First-principles data

formula & space group & system & method & remark & result \\
\hline
zinc-blende InP & F-43m & interstitial Si & DD-RSH-CAM & a lower state may be missing; a charge may not be stable; the guest may have taken a host atom's site; a further charge may be stable; this method missed its lab check & highest stable charge state 4 e \\
A-type lanthanum sesquioxide & - & Pd$_{\mathrm{i}}$ & DFT-HSE06 & a further charge may be stable; a lower state may be missing; this method missed its lab check & highest stable charge state 4 e; minimum stable charge state 0.00 e \\
HfZrO$_{4}$ (hafnium zirconate) & #65 & Ti$_{\mathrm{Zr}}$ & DD-RSH-CAM & the carriers may be the host's own; a charge may not be stable; this method missed its lab check & highest stable charge state 2 e; minimum stable charge state -2 e \\
h-boron nitride & - & Ru$_{\mathrm{i}}$ & r2SCAN+rVV10 with HSE06 band edges & a lower state may be missing & highest stable charge state 2 e; minimum stable charge state -2 e \\